DFT results

- B2O3 in P212121, #19: r²SCAN formation energy -2.5 eV/atom [experiment: B2O3 (phase not stated): formation enthalpy = -1272.8 kJ/mol (298 K)]
- TlCuF5 in C2/c, #15: r²SCAN effective mass of electrons 9.90 m₀